DFT results

Crystal	Symmetry	Case	Functional	Remark	Bulk modulus B [GPa]
CMnN2	P6_3/mmc	-	HISS	not the ground state	107
Hf3OP	Cmcm	in the Hf3PN lattice	SevenNet-l3i5 (machine-learned potential)	-	173
AgCl5Na4	Immm	-	DFT-PBEsol	-	30
MnO6PbW	P312	in the BaMnWO6 lattice	DFT (r2SCAN)	-	78
BNi6Ti2	Fm-3m	-	MACE-MPA-0 (machine-learned potential)	-	187
Au2CaSn2Y	P-3m1	-	DFT-PBEsol	-	61
KBaP	F-43m	-	DFT (r2SCAN)	-	26
FeGeRhTi	F-43m	in the MnFeRhGe lattice	MACE-MPA-0 (machine-learned potential)	-	255